Calculated properties

| formula | symmetry | case | theory | remark | ω_max(Γ) [cm⁻¹] |
|---|---|---|---|---|---|
| AgCuSb | F-43m, No. 216 | -4.5% biaxial strain in the (001) plane, other dimensions held | PET-OMAD-S (machine-learned potential) | without LO-TO splitting | 231 |